Calculated properties

- Bi2Sr3 (R-3c), neutral H in an interstitial position, 30-atom cell, Bi-rich: r2SCAN E_form 0.80 eV